GGA-PBEsol predicts that La2GaAlO6 (#124) has a density of 6.964 g/cm3, an average nearest-neighbor distance of 2.024 angstrom, a unit-cell parameter a of 5.389 angstrom and a c-axis lattice parameter of 7.726 angstrom.

GGA-PBEsol predicts that LuMg3 (#221) has a density of 4.306 g/cm3, an average nearest-neighbor distance of 3.233 angstrom, a unit-cell parameter a of 4.572 angstrom and a mean distance between the magnesium site and the 12 closest atoms of 3.233 angstrom.

r2SCAN meta-GGA gives rock-salt SnAs (Fm-3m) a density of 6.758 g/cm3, an average nearest-neighbor distance of 2.876 angstrom, a unit-cell parameter a of 5.752 angstrom and a mean distance between the arsenic site and the 6 closest atoms of 2.876 angstrom. In the lab, it shows a = 5.7 Å (rock salt).

GGA-PBE predicts that Zr3Si3N8 (#166) has a density of 4.976 g/cm3, an average nearest-neighbor distance of 1.907 angstrom, a unit-cell parameter a of 6.060 angstrom, a c-axis lattice parameter of 14.79 angstrom and a mean distance between the zirconium site and the 6 closest atoms of 2.182 angstrom.

GGA-PBEsol gives ordered Co2Ge0.25Si0.75 (#6) a density of 8.315 g/cm3, an average nearest-neighbor distance of 2.293 angstrom, a unit-cell parameter a of 4.845 angstrom, a cell length b of 3.690 angstrom, a c-axis lattice parameter of 7.019 angstrom and a β (conventional cell) of 90.14 degrees.

GGA-PBE predicts that NbCu (R-3m) has a density of 8.350 g/cm3, an average nearest-neighbor distance of 2.763 angstrom, a unit-cell parameter a of 2.763 angstrom, a c-axis lattice parameter of 14.12 angstrom and a mean distance between the copper site and the 6 closest atoms of 2.763 angstrom.

GGA-PBE gives Ru2TiAl3 (#47) a density of 6.337 g/cm3, an average nearest-neighbor distance of 2.585 angstrom, a unit-cell parameter a of 3.119 angstrom, a cell length b of 4.224 angstrom, a c-axis lattice parameter of 13.17 angstrom and a mean distance between the titanium site and the 8 closest atoms of 2.705 angstrom.

GGA-PBE gives ordered Hf0.5Zr0.5Se2 (#11) a density of 6.873 g/cm3, an average nearest-neighbor distance of 2.708 angstrom, a unit-cell parameter a of 7.385 angstrom, a cell length b of 3.952 angstrom, a c-axis lattice parameter of 10.02 angstrom and a β (conventional cell) of 104.5 degrees.

GGA-PBEsol gives ZrPtS2Te2 (#8) a density of 7.068 g/cm3, an average nearest-neighbor distance of 2.514 angstrom, a unit-cell parameter a of 12.18 angstrom, a cell length b of 7.676 angstrom, a c-axis lattice parameter of 7.513 angstrom and a β (conventional cell) of 125.9 degrees.

GGA-PBE predicts that Ca2BiBr (#187) has a density of 4.457 g/cm3, an average nearest-neighbor distance of 3.206 angstrom, a unit-cell parameter a of 4.536 angstrom, a c-axis lattice parameter of 7.717 angstrom and a mean distance between the calcium site and the 7 closest atoms of 3.294 angstrom.

PBE+D3(BJ) predicts that SnMo3S8 (#44) has a density of 4.953 g/cm3, an average nearest-neighbor distance of 2.425 angstrom, a unit-cell parameter a of 3.227 angstrom, a cell length b of 23.79 angstrom, a c-axis lattice parameter of 5.792 angstrom and a mean distance between the tin site and the 6 closest atoms of 2.553 angstrom.

GGA-PBE predicts that CoPd2Pt (#8) has a density of 13.39 g/cm3, an average nearest-neighbor distance of 2.674 angstrom, a unit-cell parameter a of 9.062 angstrom, a cell length b of 2.741 angstrom, a c-axis lattice parameter of 4.746 angstrom and a β (conventional cell) of 100.8 degrees.

PBE+D3(BJ) predicts that AlBP2 (P-6m2) has a density of 2.081 g/cm3, an average nearest-neighbor distance of 2.096 angstrom, a unit-cell parameter a of 3.630 angstrom, a c-axis lattice parameter of 6.975 angstrom and a mean distance between the phosphorus site and the 3 closest atoms of 2.096 angstrom.

rev-vdW-DF2 predicts that WVSe3Te (#156) has a density of 7.740 g/cm3, an average nearest-neighbor distance of 2.557 angstrom, a unit-cell parameter a of 3.376 angstrom, a c-axis lattice parameter of 13.03 angstrom and a mean distance between the vanadium site and the 6 closest atoms of 2.508 angstrom.

rev-vdW-DF2 predicts that cadmium selenide (#63) has a density of 6.306 g/cm3, an average nearest-neighbor distance of 2.765 angstrom, a unit-cell parameter a of 3.917 angstrom, a cell length b of 12.98 angstrom, a c-axis lattice parameter of 3.966 angstrom and a mean distance between the cadmium site and the 5 closest atoms of 2.810 angstrom. Experiment gives CdSe (cadmoselite, wurtzite type, P63mc) a density of 5.66 g/cm³ (X-ray density).

GGA-PBE gives CdHgC2S6 (R-3) a density of 4.135 g/cm3, an average nearest-neighbor distance of 1.920 angstrom, a unit-cell parameter a of 6.093 angstrom, a c-axis lattice parameter of 19.84 angstrom and a mean distance between the mercury site and the 6 closest atoms of 2.779 angstrom.